## NaSn(C<sub>2</sub>O<sub>4</sub>)F·H<sub>2</sub>O [P-1]
r2SCAN+rVV10 results
mean net atomic charge of Na from Bader analysis: 0.90 e
mean net atomic charge of Sn from Bader analysis: 1.52 e
mean net atomic charge of H from Bader analysis: 0.62 e
mean net atomic charge of C from Bader analysis: 1.74 e
mean net atomic charge of O from Bader analysis: -1.27 e
mean net atomic charge of F from Bader analysis: -0.79 e

## Zr<sub>2</sub>Sb [Pnma]
DFT-r2SCAN results
average volume of zirconium atoms by Bader partitioning: 18.7 Å^3
average volume of antimony atoms by Bader partitioning: 30.8 Å^3

## Rb<sub>3</sub>MgF<sub>6</sub> [I4/m]
DFT-r2SCAN results
E<sub>f</sub>: -2.87 eV atom⁻¹

## Na<sub>2</sub>In<sub>2</sub>GeS<sub>6</sub> [Cc]
r2SCAN+rVV10 results
modulus of rigidity: 10.5 GPa
Young's modulus: 27.7 GPa
negative ratio of transverse to axial strain: 0.32
crystallographic density D<sub>x</sub>: 3.27 g/cc
B: 23.5 GPa
universal anisotropy: 1.3
experiment: density 3.256 g/cm³ (monoclinic, from X-ray cell)

## CaRhAl [Pbcm]
DFT-r2SCAN results
spectral reflectance R(λ) at 450 nm: 48 %
spectral reflectance R(λ) at 550 nm: 53 %
spectral reflectance R(λ) at 633 nm: 55 %
spectral reflectance R(λ) at 650 nm: 56 %

## FeRh<sub>3</sub>Sb<sub>8</sub> [P2/m]
DFT-r2SCAN results
maximum sphere-projected spin moment: 2.08 μB

## NbRuPtCu [Pmmm]
DFT-r2SCAN results
real dielectric function ε<sub>1</sub>(633 nm): 7.3
optical dielectric constant (imaginary part, 633 nm): 47

## Sr<sub>4</sub>Ca<sub>3</sub> [Immm]
DFT-r2SCAN results
crystallographic density D<sub>x</sub>: 2.23 g/cc

## CrTeS [F-43m]
DFT-r2SCAN results
crystallographic density D<sub>x</sub>: 5.18 g/cc

## ThCr2Si2-type YIr<sub>2</sub>Si<sub>2</sub>
DFT-r2SCAN results
modulus of rigidity: 115 GPa
Young's modulus: 287 GPa
negative ratio of transverse to axial strain: 0.25
crystallographic density D<sub>x</sub>: 10.7 g/cc
B: 187 GPa
universal anisotropy: 0.15

## CrSnF4 [C2/c]
DFT-HSE06 results
max abs(m) in Cr atomic spheres: 3.13 μB

## CuAu<sub>7</sub>Ga<sub>2</sub>Sb<sub>2</sub> [I4/mmm]
DFT-r2SCAN results
worst-axis ρ<sub>0λ</sub>: 50.5 ×10⁻¹⁶ Ω m²

## Fe<sub>2</sub>Co [P2<sub>1</sub>/m]
DFT-r2SCAN results
electron occupation of the 3d subshell per iron atom: 6.8
DOS-weighted average of E − E<sub>F</sub> over occupied Fe 3d states: -2.62 eV
electron occupation of the 3d subshell per cobalt atom: 7.7
DOS-weighted average of E − E<sub>F</sub> over occupied Co 3d states: -3.04 eV

## VCr<sub>2</sub>Mn [I4/mmm]
DFT-r2SCAN results
electron occupation of the 3d subshell per vanadium atom: 3.9
DOS-weighted average of E − E<sub>F</sub> over occupied V 3d states: -1.62 eV
electron occupation of the 3d subshell per chromium atom: 5.1
DOS-weighted average of E − E<sub>F</sub> over occupied Cr 3d states: -2.16 eV
electron occupation of the 3d subshell per manganese atom: 5.7
DOS-weighted average of E − E<sub>F</sub> over occupied Mn 3d states: -2.67 eV

## CsRbMgF4 [I4mm]
DFT-r2SCAN results
B/G: 2.14
longitudinal sound velocity v<sub>L</sub>: 3.82 km/s
v<sub>t</sub>: 2.05 km/s
v<sub>m</sub>: 2.29 km/s
Debye temperature: 263 K
minimum lattice contribution to the thermal conductivity: 0.66 W/mK

## Ca<sub>2</sub>Au<sub>3</sub>Bi [Pmm2]
DFT-r2SCAN results
interband ε<sub>2</sub> at 3 eV: 12
interband ε<sub>2</sub> at 5 eV: 5.5

## Li<sub>4</sub>MnW<sub>3</sub>O<sub>12</sub> [P2]
r2SCAN+U results
E<sub>f</sub>: -2.28 eV atom⁻¹

## Na<sub>3</sub>Fe<sub>2</sub>O<sub>6</sub> [C2]
r2SCAN+U results
VB1–VB2 splitting in the spin channel of the VBM: 0.67 eV

## Sr<sub>6</sub>Sb<sub>2</sub>AsP [P2<sub>1</sub>/c]
r2SCAN+rVV10 results
electron occupation of the 5s subshell per antimony atom: 1.8
DOS-weighted average of E − E<sub>VBM</sub> over occupied Sb 5s states: -7.75 eV
electron occupation of the 5p subshell per antimony atom: 4.9
DOS-weighted average of E − E<sub>VBM</sub> over occupied Sb 5p states: -0.84 eV
electron occupation of the 4s subshell per arsenic atom: 1.8
DOS-weighted average of E − E<sub>VBM</sub> over occupied As 4s states: -9.02 eV

## CaLaCuTeSe2 [Cmcm]
r2SCAN+rVV10 results
VB1–VB2 splitting: 0.07 eV

## CoIr<sub>2</sub>Ge<sub>4</sub> [C2/m]
DFT-r2SCAN results
average volume of cobalt atoms by Bader partitioning: 11.9 Å^3
average volume of iridium atoms by Bader partitioning: 19.6 Å^3
average volume of germanium atoms by Bader partitioning: 15.8 Å^3

## CsLiY<sub>2</sub>O<sub>4</sub> [Cmcm]
r2SCAN + SOC results
spin splitting of the valence band: 0.00 meV
valence-band spin-splitting coefficient α: 0.00 eV Å
conduction-band spin splitting Δ<sub>c</sub>: 0.00 meV
conduction-band spin-splitting coefficient α: 0.00 eV Å

## Nb<sub>2</sub>CoIrSn<sub>2</sub> [Pm]
DFT-r2SCAN results
electron occupation of the 4d subshell per niobium atom: 4.2
DOS-weighted average of E − E<sub>VBM</sub> over occupied Nb 4d states: -2.00 eV
electron occupation of the 3d subshell per cobalt atom: 7.9
DOS-weighted average of E − E<sub>VBM</sub> over occupied Co 3d states: -1.46 eV
electron occupation of the 5d subshell per iridium atom: 8.0
DOS-weighted average of E − E<sub>VBM</sub> over occupied Ir 5d states: -2.98 eV

## SbAsTe3 [Pnma]
r2SCAN+rVV10 results
VB1–VB2 splitting: 0.15 eV